According to B3LYP, Hg3Zn3Se2Te4 (Cm) has a theoretical maximum gap around the Fermi energy of 1.019 eV and a theoretical HOMO-LUMO gap of 1.019 eV. According to PBEsol, Ti substituting for Sc in Mg2ScTaO6 (R3) (1 in 4) (remark: doubtful) has a theoretical maximum gap around the Fermi energy of 3.814 eV and a theoretical HOMO-LUMO gap of 0.000 eV.